Computed values

1. HfO2 [No. 29], (F(O)–N(O)) defect complex, charge +1, spin 1/2, on the O site with 3 Hf at a mean 2.10 Å and the O site with 3 Hf at a mean 2.10 Å, about C1 symmetry, nucleus: F with 3 Hf at 2.13 to 2.34 Å, part of the defect, 2.86 Å from the atom with the most spin: DFT-HSE06 (remark: the electron may be partly the host's own; in a test radical the isotropic part was over 25% off the all-electron value) principal fluorine-19 hyperfine coupling closest to zero -3.63 MHz, ¹⁹F principal hyperfine coupling constant (intermediate in magnitude) -8.72 MHz, ¹⁹F hyperfine A-tensor eigenvalue with the largest absolute value -9.68 MHz, core contribution to the ¹⁹F Fermi-contact hyperfine coupling 0.56 MHz
2. monoclinic ZrO2 [P21/c], F on O's site next to Ti on Zr's site, charge -1, spin 1, on the O site with 3 Zr at a mean 2.09 Å, about C1 symmetry, nucleus: F with 2 Zr at 2.15 to 2.26 Å and 1 Ti at 2.20 Å, part of the defect, 2.2 Å from the atom with the most spin: DFT-HSE06 (remark: in a test radical the isotropic part was over 25% off the all-electron value) principal fluorine-19 hyperfine coupling closest to zero 13.9 MHz, ¹⁹F principal hyperfine coupling constant (intermediate in magnitude) 24.0 MHz, ¹⁹F hyperfine A-tensor eigenvalue with the largest absolute value 26.4 MHz, core contribution to the ¹⁹F Fermi-contact hyperfine coupling -1.52 MHz